crystal  symmetry  method  result  measured
ZnSnAs2  R3m  r2SCAN+rVV10  avg. Bader charge (Zn) 0.56 e; avg. Bader charge (Sn) 0.78 e; avg. Bader charge (As) -0.67 e  -
MnV(P2O7)2  P1  HSE06 hybrid DFT  max. abs. magnetic moment per Mn atom (within atomic spheres) 3.35 Bohr magnetons  -
Ag3Au4In2  C2/m  r2SCAN meta-GGA  N(EF) including spin-orbit coupling 0.30 per eV per atom  -
Ti2Ir5GaB2  P4/mbm  r2SCAN meta-GGA  net magnetic moment μ 0.00 μ_B/atom  -
C18H15ClN2O2  P-1  r2SCAN+rVV10  effective mass of electrons 9.40 m_e  -
InGa3  P63/mmc  r2SCAN meta-GGA  electron occupation of the 5s subshell per indium atom 1.2; In 5s-band center vs. EF (occupied states) -4.57 eV; electron occupation of the 5p subshell per indium atom 1.7; In 5p-band center vs. EF (occupied states) -4.31 eV; electron occupation of the 4s subshell per gallium atom 1.3; Ga 4s-band center vs. EF (occupied states) -5.02 eV  -
TlAg2VS4  I-42m  r2SCAN meta-GGA  mh* (ab plane) 0.49 m_e; c-axis hole mass mh,c 0.25 m_e  -
Pb2CuO2Cl2  I4/mmm  r2SCAN+U+rVV10  avg. Bader charge (Pb) 1.36 e; avg. Bader charge (Cu) 1.13 e; avg. Bader charge (O) -1.22 e; avg. Bader charge (Cl) -0.70 e  -
SrCaMnTe3  Cmcm  r2SCAN+rVV10  splitting between the top valence band and the next same-spin band 0.00 eV  -
Na3TlF7  Cm  r2SCAN meta-GGA  Vzz(Tl) -9.97 ×10²¹ V/m²; EFG asymmetry parameter η at the Tl site 0.17  -
Mg4PdAgAu2  R-3m  r2SCAN meta-GGA  partial DOS of Pd 4d states at EF per eV and Pd atom 0.12; partial DOS of Ag 4d states at EF per eV and Ag atom 0.022; partial DOS of Au 5d states at EF per eV and Au atom 0.039  -
Y2FeB  R3m  r2SCAN+rVV10  avg. Bader charge (Y) 1.07 e; avg. Bader charge (Fe) -0.87 e; avg. Bader charge (B) -1.27 e  -
Ag3Ni2RhO6  C2/m  r2SCAN+U  density of states at the Fermi level 0.34 per eV per atom  -
MoCl4  P-31m  r2SCAN+U+rVV10  distance to the convex hull 5 meV per atom; density 3.14 g/cm^3  MoCl4 (phase not stated): density = 3.192 g/cm³
Sr2PtCu  R3m  r2SCAN+rVV10  Vzz(Cu) 6.41 ×10²¹ V/m²; EFG asymmetry parameter η at the Cu site 0.00; Cu NQCC (absolute value) 34.1 MHz; highest Cu NQR frequency 17.1 MHz  -
Ca2MnIr2  C2/c  r2SCAN meta-GGA  volume 20.9 Å3/atom  -